{"compound": "Al", "space_group": "Fm3̄m", "system": "(210) cleavage, split where the atomic layer spacing is 0.89 Å", "method": "PBEsol on rescaled r2SCAN geometries", "remark": "not checked against measurements", "relaxed work of separation W_sep in the 1×1 surface cell (both surfaces combined) [J m⁻²]": 2.41, "unrelaxed cleavage energy (total for both faces) [J m⁻²]": 2.47, "σ_max of the rigid traction–separation curve (estimated at the r²SCAN peak position) [GPa]": 12.6}
{"compound": "Cu", "space_group": "Fm3̄m", "system": "(111) cleavage through a layer of substitutional Zr on Cu sites, Γ_Zr = 4.52 nm⁻² (1 per 4 primitive 2D cells), cell charge q = 0, cleaved between atomic planes spaced by 2.06 Å", "method": "PBEsol on rescaled r2SCAN geometries", "remark": "not checked against measurements", "ideal work of separation to form two relaxed surfaces [J m⁻²]": 2.72}
{"compound": "AlNi", "space_group": "Pm3̄m", "system": "(100) cleavage, stepped cleavage surface, 2.86 Å × 5.72 Å surface cell", "method": "r2SCAN+rVV10 on r2SCAN geometries", "remark": "not checked against measurements; r2SCAN probably overstates the clean faces' magnetism", "relaxed work of separation W_sep for the lowest-energy structure found with r2SCAN (both surfaces combined) [J m⁻²]": 5.55}
{"compound": "CoSi₂", "space_group": "Fm3̄m", "system": "(110) cleavage, fluorite phase, cleavage across a 1.88 Å interlayer gap, exposing cobalt and silicon on each face", "method": "DFT-r2SCAN", "remark": "not checked against measurements", "relaxed work of separation W_sep in the 1×1 surface cell (both surfaces combined) [J m⁻²]": 3.89, "unrelaxed cleavage energy (total for both faces) [J m⁻²]": 3.95, "ideal cleavage strength (rigid separation) [GPa]": 31.4, "crack opening at the maximum of the traction–separation curve [angstrom]": 0.45, "rigid separation energy per cut bond [eV]": 0.62}